First-principles data

Bi2Te3 in R3m by DFT (LDA) (remark: doubtful: the gap is so narrow that the bands may be inverted) -> conduction-band effective mass 0.08 m0 [observed: Bi2Te3 (tetradymite, R-3m): electron mass 0.58 m_e (density-of-states)]
GeMg2O8Zn4 in I4/mmm by DFT (LDA) -> conduction-band effective mass 0.26 m0
Ga2SiSe in I-42d by DFT-PBEsol (remark: doubtful) -> conduction-band effective mass 0.07 m0
AlBi3Cs3Ga2H3 in R3 by DFT-r2SCAN -> conduction-band effective mass 0.03 m0
O3SiZn in Ibam by DFT-r2SCAN (remark: doubtful: the cells may differ in a second way, such as a distortion that only some of them made, so their differences needn't come from the stated change) -> conduction-band effective mass 0.47 m0
AgHg2AlS4 in Ama2 by DFT-PBEsol (remark: doubtful: the gap is so narrow that the bands may be inverted) -> conduction-band effective mass 0.09 m0
OSiSr3 in Imma by vdW-DF -> conduction-band effective mass 0.12 m0
Cu3Ga3O4S2 in P-1 by DFT-PBEsol -> conduction-band effective mass 0.32 m0
BeHg4MgS6 in Cm by DFT-r2SCAN -> conduction-band effective mass 0.15 m0
AuCdKS2 in P2/c by DFT-HSE06 -> conduction-band effective mass 0.41 m0
CaH2PbO2Br2 in Cm by HLE16 (remark: doubtful) -> conduction-band effective mass 0.82 m0
Cd2Hg2MgS5 in I-4m2 by DFT-PBEsol -> conduction-band effective mass 0.09 m0
Ag2Ca3F8 in P2/m by DFT-r2SCAN -> conduction-band effective mass 0.98 m0
ordered CdSe0.2Te0.8 in Imm2 by DFT-PBEsol -> conduction-band effective mass 0.05 m0
Hf2S8SnZr in Pm by r2SCAN+D3(BJ) -> conduction-band effective mass 0.45 m0
AuS4ScSn in Imma by DFT-HSE06 -> conduction-band effective mass 0.22 m0
As2Bi3Ca3PS2Se in P1 by GLLB-SC -> conduction-band effective mass 0.53 m0
ordered Cs0.2Rb0.8I in Immm by HISS+SOC -> conduction-band effective mass 0.35 m0
I2Mg in P3m1, nanosheet, 2-layer-thick film by optB86b-vdW -> conduction-band effective mass 0.40 m0
MgO4SnZn2 in Cm by DFT-PBEsol -> conduction-band effective mass 0.58 m0
Pb3S5Zn2 in C2/m by HSEsol+SOC -> conduction-band effective mass 0.25 m0
MgO6V2Zn in Amm2 by DFT-r2SCAN (remark: doubtful) -> conduction-band effective mass 2.14 m0
Ag2CdI4 in I-42m by HLE16 -> conduction-band effective mass 0.59 m0
Cu2LaS2Te2Y in Pc by r2SCAN+SOC -> conduction-band effective mass 0.40 m0
Cd3Zn3Se5Te in Cm by DFT-r2SCAN -> conduction-band effective mass 0.10 m0
LaLuN4O2Ta2 in Fmm2 by DFT-PBEsol -> conduction-band effective mass 0.43 m0
CaMo2O8Sr in I-4 by DFT (LDA) -> conduction-band effective mass 2.80 m0
AsRhZr in F-43m by DFT (LDA) -> conduction-band effective mass 1.26 m0
Li2PbS2Se in Cmc2_1 by DFT-HSE06 (remark: doubtful) -> conduction-band effective mass 0.77 m0
PtSe8Sn2Zr in C2, nanosheet, 1L nanosheet by DFT-r2SCAN -> conduction-band effective mass 0.53 m0
PSbSnZn in Cc by DFT-HSE06 -> conduction-band effective mass 0.06 m0
Bi2O7Te2 in C2/m by DFT-r2SCAN -> conduction-band effective mass 0.70 m0